{"compound": "tetragonal ordered FrNaTe0.25Se0.75", "space_group": "I4mm", "method": "DFT (r2SCAN)", "directional harmonic mean hole mass ⟨1/m_h*⟩⁻¹ [m_e]": 1.077, "Γ-point frequency of the computational cell's topmost phonon branch [cm^-1]": 199.2, "mixing enthalpy with respect to P4/nmm FrNaTe and P4/nmm FrNaSe [meV per atom]": 8.665}